TaMg2La2Sr2SbO12(-111) surface in P1, #1 by DFT (r2SCAN) → specific surface energy 1.47 J m⁻²
N4H16KMgZn6In2F21(401) surface in C2, #5 by DFT (r2SCAN) → specific surface energy 0.45 J m⁻²
Al27Pt9Y4(001) surface in C2/m, #12 by DFT (r2SCAN) → specific surface energy 1.03 J m⁻²
GdYFe2O6 in Pmc21, (001) surface by DFT (r2SCAN) → specific surface energy 1.29 J m⁻²
NbTl3S4(110) surface in Fdd2, #43 by r2SCAN+rVV10 → specific surface energy 0.24 J m⁻²
α-tin monosulfide(301) surface by r2SCAN+rVV10 → specific surface energy 0.33 J m⁻²
CdBe3S4 in P21, (001) surface by r2SCAN+rVV10 → specific surface energy 0.68 J m⁻²
Ti3Hf3C2N3(10-1) surface in Cm, #8 by DFT (r2SCAN) → specific surface energy 1.83 J m⁻²
K5Zr8W44Bi8 in P4/mmm, (001) surface by r2SCAN+rVV10 → specific surface energy 0.12 J m⁻²
alpha-aluminum fluoride(10-10) surface by DFT (r2SCAN) → specific surface energy 1.10 J m⁻²
CO2TeF6(115) surface in P-1, #2 by r2SCAN+rVV10 → specific surface energy 0.12 J m⁻²
CaNiGe3 in Pm-3n, (210) surface, no spin by DFT (r2SCAN) → specific surface energy 0.72 J m⁻²
MoO3 in P-62m, (10-10) surface by DFT (r2SCAN) → specific surface energy 0.35 J m⁻²
TiWFe4Al2 in R3m, (0001) surface by DFT (r2SCAN) → specific surface energy 2.40 J m⁻²
NiAs-type magnesium selenide(11-24) surface in P63/mmc, #194 by DFT (r2SCAN) → specific surface energy 0.61 J m⁻²
Mo3MgN4(21-31) surface in P63mc, #186 by DFT-PBEsol → specific surface energy 2.42 J m⁻²
BeBa3O4(10-14) surface in R-3c, #167 by DFT (r2SCAN) → specific surface energy 0.59 J m⁻²
Al3GaTe6(1-10) surface in P1, #1 by r2SCAN+rVV10 → specific surface energy 0.48 J m⁻²
HgAg4Ge2S7(11-1) surface in Cc, #9 by DFT (r2SCAN) → specific surface energy 0.27 J m⁻²
Cu3Li(221) surface in Pm-3m, #221 by DFT (r2SCAN) → specific surface energy 1.38 J m⁻²
Zn4PS2I in I-42m, (102) surface by DFT (r2SCAN) → specific surface energy 0.46 J m⁻²
Pd2Er2O7(211) surface in Fd-3m, #227 by DFT (r2SCAN) (remark: may be polar) → specific surface energy 2.17 J m⁻²
Co5W(0001) surface in P63/mmc, #194 by DFT (r2SCAN) → specific surface energy 2.37 J m⁻²
CdHgK2F6(11-2) surface in P21/c, #14 by r2SCAN+rVV10 → specific surface energy 0.52 J m⁻²
Hg2Hf3B5(0001) surface in P-3m1, #164 by DFT (r2SCAN) → specific surface energy 0.40 J m⁻²
NdTiO3Cl in C2/m, (001) surface by DFT (r2SCAN) → specific surface energy 0.33 J m⁻²
Cu2Ni3Lu(10-17) surface in R3m, #160, no spin by DFT (r2SCAN) → specific surface energy 2.10 J m⁻²
Na6MgCd8Al8P16 in P1, (1-40) surface by DFT (r2SCAN) → specific surface energy 0.60 J m⁻²
Ca2Pd6Si in R-3m, (10-17) surface by DFT (r2SCAN) → specific surface energy 1.41 J m⁻²
Sc2Ca9O12(01-12) surface in P-3m1, #164 by DFT (r2SCAN) → specific surface energy 1.24 J m⁻²
Al2Ni2Si(01-11) surface in P-3m1, #164, no spin by DFT (r2SCAN) → specific surface energy 1.59 J m⁻²
LiMgSb in P63mc, (0001) surface by r2SCAN+rVV10 (remark: may be polar) → specific surface energy 0.64 J m⁻²